DFT results

formula & space group & case & method & remark & result \\
\hline
MgNi$_6$Ga$_8$ & R$\bar{3}$, No. 148 & neutral $\mathrm{Ni_{i}}$ center, 30-atom cell & DFT (r2SCAN) & - & average DOS within approximately ±0.4 eV of the Fermi level 0.337 states/eV per atom \\
MgRh2Ni & I-4m2 & neutral Mg-on-Ni antisite, 32-atom cell, from the pure elements & MACE-MPA-0 (machine-learned potential) & - & E$_{form}$ -0.33 eV \\
Mn$_5$Ge & - & (100) thin film, about 7 Å thick, with Cu for the outermost Mn & HSE12s & doubtful & workfunction 4.45 eV \\
CdSn$_3$Te$_4$ & P4/mmm, No. 123 & - & DFT-PBEsol & - & bulk modulus K 49 GPa \\
InGa$_5$BAs$_7$ & R3m, No. 160 & - & PET-OMAD-S (machine-learned potential) & - & G$_{VRH}$ 35.34 GPa; Young's modulus E in the Hill approximation 90.20 GPa; C$_{11}$ 116.4 GPa; C$_{12}$ 43.88 GPa; C$_{13}$ 35.26 GPa; C$_{33}$ 144.8 GPa \\
Fe3Ge & Fm-3m & In substituting for Fe (next to 4 Fe and 4 Ge), 8.33% In & DFT-PBEsol & - & cell parameter a 5.767 angstrom; mean distance between the dopant and its 8 nearest neighbours 2.626 angstrom; change in cell volume per atom 7.373 % \\
MnHgSe$_2$(11$\bar{2}$0) surface & R$\bar{3}$m, No. 166 & 10.0 Å film & PBEsol+DMFT & - & largest screened d-shell local moment in the paramagnetic phase 3.596 Bohr magnetons; largest instantaneous d-shell moment m$_{inst}$ 3.768 Bohr magnetons \\
YbAu$_2$(110) surface & I4/mmm, No. 139 & 5.2 Å film & DFT (r2SCAN) & - & height difference between the highest and lowest nuclei in the film 2.814 angstrom \\